Computed values

[PBEsol] monoclinic P21/c HfO2 with 18.8% cation-site Sb doping and 4.69% of O sites vacant for charge compensation, fully relaxed, single Hf26Sb6O61 SQS: mean static relative permittivity at constant strain = 21.7, lowest principal clamped static permittivity ε^S = 18.2, middle principal static relative permittivity at fixed strain = 21.7, largest eigenvalue of the static dielectric tensor at fixed strain = 25.1